First-principles data

a shorted capacitor of polar (Pca21) ZrO2 (001) between Rh(111) electrodes, 8 cation planes thick, fcc Rh strained to fit the film, abrupt single-domain model, polarization counted from cubic fluorite by r2SCAN+rVV10 (remark: the same calculation in HSE06 missed its lab check) → hole injection barrier at the electrode to which the polarization points 1.81 eV
shorted metal-ferroelectric-metal structure of Pca2_1 Hf0.5Zr0.5O2(001) with Ir(111) as top and bottom electrodes, 8 cation planes in the ordered alloy film, lattice mismatch taken up by straining the fcc iridium, sharp-interface monodomain model, polarization relative to the cubic fluorite parent by RPBE on r2SCAN+rVV10 geometries (remark: the same calculation in HSE06 missed its lab check; the electrode is strained by up to 6.7%) → hole injection barrier at the electrode to which the polarization points 1.27 eV
shorted metal-ferroelectric-metal structure of Pca2_1 HfO2(001) with Pt(111) as top and bottom electrodes, film: 8 cation layers, single domain, electrodes: FCC Pt strained to film, interfaces: abrupt, polarization reference: cubic fluorite by PBEsol with a finer k-mesh on r2SCAN+rVV10 geometries (remark: the same calculation in HSE06 missed its lab check; the electrode is strained by up to 6.2%; an electrode reconstructed) → hole injection barrier at the electrode to which the polarization points 1.26 eV
a shorted capacitor of polar (Pca21) Hf0.5Zr0.5O2 (001) between Au(111) electrodes, 8 cation planes thick, ordered alloy, fcc Au strained to fit the film, abrupt single-domain model, polarization counted from cubic fluorite by PBEsol on r2SCAN+rVV10 geometries (remark: the same calculation in HSE06 missed its lab check; an electrode reconstructed) → hole injection barrier at the electrode to which the polarization points 1.40 eV
shorted metal-ferroelectric-metal structure of Pca2_1 Hf0.5Zr0.5O2(001) with Pd(111) as top and bottom electrodes, 8 cation planes in the ordered alloy film, lattice mismatch taken up by straining the fcc palladium, sharp-interface monodomain model, polarization relative to the cubic fluorite parent by spin-polarized r2SCAN+rVV10 on geometries relaxed without spin (remark: the same calculation in HSE06 missed its lab check; the electrode is strained by up to 5.4%) → hole injection barrier at the electrode to which the polarization points 1.60 eV